Q: What does r²SCAN give for PbGeAs2O8 [No. 12] (lattice fixed to that of BaGeAs2O8)?
A: The θ_D from elastic constants is 365.6 K.

Q: What does LDA give for C22H18O2 [No. 2] (remark: doubtful)?
A: The electron effective mass is 6.76 m₀.

Q: What does PBEsol give for YO [Fm-3m]?
A: The volume is 13.4 Å³/atom.

Q: What does BLYP give for W2Si3Ge [No. 38]?
A: The computed electronic band gap is 0.00 eV.

Task: estimate the r²SCAN result for CsRbK2Pt2Te4 [C2] (+0.5% biaxial strain in the (010) plane).
Answer: computed electronic band gap 1.15 eV

Task: estimate the LDA result for Cs3AlF6 (cesium hexafluoroaluminate) [No. 139] (remark: doubtful: it includes the strain energy of another functional's geometry).
Answer: enthalpy of formation -3.29 eV per atom

Task: estimate the LDA+U result for ScCr2AlO6 [No. 146] (+1.6% uniaxial deformation along [0001]).
Answer: total magnetic moment per atom 0.60 Bohr magnetons per atom

Task: estimate the r2SCAN+rVV10 result for μ-Mo6Co7.
Answer: enthalpy of formation 0.06 eV per atom

Q: What does SevenNet-0 (machine-learned potential) give for MgCu7S5Se3 [P3m1]?
A: The lowest optical phonon frequency at Γ (imaginary shown as negative) is 18.11 cm^-1.

Task: estimate the WC result for InAuAs2 [C2/m] (+1.6% biaxial strain in the (001) plane, other dimensions held).
Answer: computed electronic band gap 0.00 eV

Q: What does TASK give for PbZrO3 [R3c]?
A: The photon energy at which the absorption coefficient reaches 10 μm⁻¹ is 5.060 eV, the 589 nm reflectivity is 14.48 %, the real refractive index (589 nm) is 2.228, the k (589 nm) is 0.000, the real refractive index (193 nm) is 3.265 and the k (193 nm) is 1.284.
As measured, PbZrO3 (Pbam) has a refractive index of 2.2 (at 589 nm, greatest principal value).

Q: What does PBEsol+DMFT give for Fe4Pd4Ni [I4/mmm]?
A: The largest lasting magnetic moment of any d shell in the paramagnetic regime is 2.586 μB and the maximum short-time (τ = 0) d-shell moment is 2.804 μB.

Task: estimate the HSE06 result for Cs2TeO2F4 [No. 139] (at a pressure of 4 GPa) (remark: doubtful: two programs disagree under PBEsol).
Answer: a 5.972 angstrom, mean distance to the closest neighbouring atom 2.133 angstrom, minimum first-shell coordination distance d_min of F 1.934 angstrom, maximum first-shell bond length around fluorine 1.934 angstrom and volumetric change -15.73 %

Q: What does LDA give for Hf2PdSb3 [No. 115]?
A: The enthalpy of formation is -0.56 eV per atom.

Task: estimate the HSE06 result for Ni2Cu [No. 71].
Answer: volume 11.7 Å³/atom

Q: What does r²SCAN give for orthorhombic SrCuO2 (+2% uniaxial deformation along [010])?
A: The total magnetic moment per atom is 0.25 Bohr magnetons per atom.